Computed values

HSE06+D3(BJ) gives In2Ga6AsSe7 in P1, no. 1 (close pair) (remark: doubtful: it includes the strain energy of another functional's geometry) an interaction energy of the pair (negative for attraction) of -0.877 eV.
HSE predicts that substitutional tin on the gallium site (Sn_Ga) (next to 4 As) in Ga3Al3P4As2 in P-4m2, no. 115 (1 in 12) (remark: doubtful: it includes the strain energy of another functional's geometry) has a substitution energy of 1.99 eV.
GGA-PBEsol gives a neutral missing arsenic atom (v_As) in AlB2PAs2 in Imm2, no. 44 (30-atom cell) a net spin moment of the cell of 1 μB and a largest spin moment on one atom of 0.123 μB.
rSCAN gives a neutral missing boron atom (v_B) (site 3 of 4) in B4P3As in P3m1, no. 156 (32-atom cell, from the pure elements) (remark: doubtful: it includes the strain energy of another functional's geometry) a formation energy of 2.40 eV.
EAM (force field) predicts that PtNiCu6 in C2/m, no. 12 has a volume of 11.6 Å³ per atom.
GGA-PBEsol predicts that ZrCoGa in P-62m has a formation energy of -0.61 eV per atom.
HSE predicts that a (11-20)-oriented surface of SrMgZn2Si2 in P-3m1, no. 164 (4.2 Å film) has a calculated smallest direct gap of 0.468 eV.
AM05 gives substitutional hafnium on the zirconium site (Hf_Zr) in Zr2S in P6_3/mmc, no. 194 (1 in 16) (remark: doubtful: it includes the strain energy of another functional's geometry) a substitution energy of 0.06 eV.